With r2SCAN meta-GGA, we obtain for the 197Au Mössbauer spectrum of ScAuZn3 (Imm2) an Au quadrupole splitting of 0.62 mm/s, a main component V<sub>zz</sub> of the EFG tensor at Au of 5.25 ×10²¹ V/m² and an electric field gradient asymmetry η at the gold nucleus of 0.87.

Calculations on FeIn<sub>2</sub>Se<sub>3</sub>Te (P1, triclinic) with r2SCAN+rVV10 yield a square root of the a-axis mean-square displacement of Fe at 298 K of 0.123 angstrom, a r.m.s. amplitude of vibration of iron parallel to the b axis at 298 K of 0.120 angstrom, a √⟨u_c²⟩ of Fe at 298 K of 0.125 angstrom, a square root of the a-axis mean-square displacement of In at 298 K of 0.128 angstrom, a r.m.s. amplitude of vibration of indium parallel to the b axis at 298 K of 0.124 angstrom and a √⟨u_c²⟩ of In at 298 K of 0.123 angstrom.

With r2SCAN+U shifted to the HSE06 gap, we obtain for BaCoF<sub>4</sub> (I4/mcm, tetragonal) a refractive index n (λ → ∞) of 1.51, an ε<sub>inf</sub> of 2.29, a refractive index at 589 nm of 1.52, a static electronic birefringence of 0.015, a birefringence at 589 nm of 0.016 and a V<sub>d</sub> of 70.

With r2SCAN+U+rVV10 shifted to the HSE06 gap, we obtain for H<sub>2</sub>I<sub>5</sub>Mn (P1, triclinic) a refractive index at 589 nm of 1.93.

With r2SCAN meta-GGA, we obtain for α-GaPO4 (P3121) (at 600 K) a four-phonon percentage of the total scattering rate of heat-carrying phonons of 10 and a wave-like tunneling share of κ<sub>L</sub> in percent of 18.

Calculations on La4Ir2In5 (P2/m) with r2SCAN meta-GGA yield a main component V<sub>zz</sub> of the EFG tensor at Ir of 36.3 ×10²¹ V/m², an electric field gradient asymmetry η at the iridium nucleus of 0.70, an Ir quadrupolar coupling constant C<sub>Q</sub> (absolute value) of 716 MHz and a highest Ir NQR frequency of 386 MHz.

With DD-RSH-CAM, we obtain for antisite Ga on the Na sublattice in GaK<sub>6</sub>Na<sub>3</sub>Sb<sub>4</sub> (P6<sub>3</sub>/mmc, hexagonal) (remark: further charges may be stable) a (2+/0) defect level above the top of the valence band of 0.86 eV and a (2+/0) defect level below the bottom of the conduction band of 0.86 eV.

With r2SCAN meta-GGA, we obtain for AuPt<sub>3</sub>Si<sub>4</sub>Sr<sub>2</sub> (P-4m2, tetragonal) a main component V<sub>zz</sub> of the EFG tensor at Au of 5.04 ×10²¹ V/m² and an electric field gradient asymmetry η at the gold nucleus of 0.00.

With r2SCAN meta-GGA, we obtain for AuScSi (P-62m, hexagonal) an Au quadrupolar coupling constant C<sub>Q</sub> (absolute value) of 130 MHz and a highest Au NQR frequency of 73.2 MHz.

With r2SCAN+SOC, we obtain for VCr4Al (P4/mmm) a magnetocrystalline anisotropy K of 0.18 MJ/m³, a magnetocrystalline anisotropy (MCA) of 0.018 meV per magnetic atom, a magnetic anisotropy field H<sub>K</sub> of 1.1 T, a hardness parameter κ of 1.19 and a theoretical maximum energy product of 32 kJ/m³.

Calculations on BaAgAuGeSe4 (C2) with r2SCAN+rVV10 yield a square root of the a-axis mean-square displacement of Se at 298 K of 0.121 angstrom, a r.m.s. amplitude of vibration of selenium parallel to the b axis at 298 K of 0.135 angstrom and a √⟨u_c²⟩ of Se at 298 K of 0.124 angstrom.

Calculations on LaBi3Cr4O12 (Pm) with r2SCAN meta-GGA yield a minimum magnon velocity v<sub>min</sub> of 8.6 km/s.

With r2SCAN meta-GGA, we obtain for the 197Au Mössbauer effect in Au<sub>2</sub>LiZn<sub>2</sub> (C2/m, monoclinic) an Au quadrupole splitting of -0.93 mm/s, a main component V<sub>zz</sub> of the EFG tensor at Au of -8.80 ×10²¹ V/m² and an electric field gradient asymmetry η at the gold nucleus of 0.04.

With r2SCAN with HSE06 band edges, we obtain for an O vacancy in C-type O<sub>3</sub>Y<sub>2</sub> (in the growth environment that most promotes this defect) (remark: further charges may be stable) a defect formation energy E^f for a mid-gap Fermi level of -0.98 eV.

Calculations on the Yb<sub>3</sub>Si<sub>5</sub>/germanium (001) interface with r2SCAN meta-GGA yield an interface energy of -0.13 J m⁻².

Calculations on an interstitial H atom in S<sub>3</sub>SbY (P2<sub>1</sub>/m, monoclinic) with DD-RSH-CAM yield a (+/-) defect level above the top of the valence band of 1.15 eV and a (+/-) defect level below the bottom of the conduction band of 0.32 eV.

With HSE06+SOC, we obtain for p-type conduction in In<sub>2</sub>N<sub>2</sub>Sr (P6<sub>3</sub>/mmc, hexagonal) a Seebeck coefficient at 300 K and a carrier concentration of 1e+21 cm⁻³ of 34 μV K⁻¹.

With r2SCAN meta-GGA, we obtain for AgAuZn<sub>3</sub> (Cmcm, orthorhombic) a main component V<sub>zz</sub> of the EFG tensor at Au of -16.8 ×10²¹ V/m², an electric field gradient asymmetry η at the gold nucleus of 0.57, an Au quadrupolar coupling constant C<sub>Q</sub> (absolute value) of 222 MHz and a highest Au NQR frequency of 117 MHz.

Calculations on the 197Au Mössbauer spectrum of Mg5RhAu2 (Pbam) with r2SCAN meta-GGA yield an Au quadrupole splitting of 1.97 mm/s, a main component V<sub>zz</sub> of the EFG tensor at Au of 18.6 ×10²¹ V/m² and an electric field gradient asymmetry η at the gold nucleus of 0.01.

Calculations on a neutral Sn vacancy in LaCuSn (P63/mmc) (Sn-rich) with r2SCAN meta-GGA (remark: ends as Cu on Sn's site beside a vacancy of Cu) yield a change in total magnetic moment of 0.0 μ_B.

Calculations on NpPuTe<sub>6</sub> (Amm2, orthorhombic) with r2SCAN+rVV10 yield a N(E<sub>F</sub>) of 0.28 per eV per atom and a bare electronic specific heat coefficient γ of 5.36 mJ/(mol K²).

With r2SCAN+SOC, we obtain for electrons as charge carriers in La<sub>2</sub>O<sub>11</sub>Ti<sub>4</sub> (C2/c, monoclinic) (remark: The electrons are so heavy that they may hop rather than move in bands, which the calculation assumes) a maximum S²σ/τ at 300 K of 8.3 ×10¹⁰ W/(m K² s), a maximum S²σ/τ at 600 K of 8.0 ×10¹⁰ W/(m K² s) and a maximum S²σ/τ at 900 K of 7.6 ×10¹⁰ W/(m K² s).

With r2SCAN meta-GGA, we obtain for the 197Au Mössbauer spectrum of Sr5RhAu2 (C2/c) an Au quadrupole splitting of -0.88 mm/s, a main component V<sub>zz</sub> of the EFG tensor at Au of -7.82 ×10²¹ V/m² and an electric field gradient asymmetry η at the gold nucleus of 0.60.

Calculations on NaBiMnCl6 (P-31c) with r2SCAN+SOC yield a local orbital moment on Mn for spin quantisation along the c axis of 0.005 μ_B and a Mn orbital magnetic moment (spin quantization axis along [1 −1 0]) of 0.005 μ_B.

With r2SCAN meta-GGA, we obtain for Ag4Au4Te (I4/mmm) a main component V<sub>zz</sub> of the EFG tensor at Au of 1.91 ×10²¹ V/m², an electric field gradient asymmetry η at the gold nucleus of 0.58, an Au quadrupolar coupling constant C<sub>Q</sub> (absolute value) of 25.3 MHz and a highest Au NQR frequency of 13.3 MHz.

With r2SCAN+SOC, we obtain for FeGaHf (Amm2, orthorhombic) a magnetocrystalline anisotropy K of 1.45 MJ/m³ and a magnetocrystalline anisotropy (MCA) of 0.42 meV per magnetic atom.

With r2SCAN+SOC, we obtain for Fe<sub>8</sub>HfW<sub>3</sub> (P3m1, trigonal) a magnetocrystalline anisotropy K of -1.15 MJ/m³ and a magnetocrystalline anisotropy (MCA) of -0.14 meV per magnetic atom.

With r2SCAN with HSE06 band edges, we obtain for a substitutional Gd impurity at the Sr site in O<sub>9</sub>Si<sub>3</sub>SnSr (P-6c2, hexagonal) (in the growth environment that most promotes this defect) a defect formation energy E^f for a mid-gap Fermi level of 0.67 eV.

Calculations on CsF<sub>12</sub>Hg<sub>4</sub>Na<sub>3</sub> (Im-3, cubic) with r2SCAN meta-GGA yield a main component V<sub>zz</sub> of the EFG tensor at Hg of 5.07 ×10²¹ V/m².

Calculations on the 193Ir Mössbauer spectrum of HfCoIrGa (F-43m) with r2SCAN meta-GGA yield an Ir quadrupole splitting of -0.13 mm/s, a main component V<sub>zz</sub> of the EFG tensor at Ir of -0.82 ×10²¹ V/m² and an electric field gradient asymmetry η at the iridium nucleus of 0.00.

With r2SCAN+U shifted to the HSE06 gap, we obtain for MoNiO<sub>9</sub>P<sub>2</sub> (Pnma, orthorhombic) an E<sub>onset</sub> (direct absorption, α = 10/μm) of 2.80 eV.

Calculations on CuFe<sub>2</sub>Pt (I4/mmm, tetragonal) with r2SCAN meta-GGA yield a main component V<sub>zz</sub> of the EFG tensor at Pt of -8.52 ×10²¹ V/m² and an electric field gradient asymmetry η at the platinum nucleus of 0.00.